Computed values

| crystal | space group | system | functional | formation energy [eV] |
|---|---|---|---|---|
| Ti3AgN | Pm-3m | neutral N vacancy, N-rich | r²SCAN | 5.05 |